| crystal | space group | method | result |
|---|---|---|---|
| SrMgRh | P-62m | DFT (r2SCAN) | bulk resistivity times mean free path along the axis where the product is largest 26.9 ×10⁻¹⁶ Ω m² |
| Ni2RhPt9 | P4/mmm | DFT (r2SCAN) | bulk resistivity times mean free path along the axis where the product is largest 7.92 ×10⁻¹⁶ Ω m²; current spin polarization -19 % |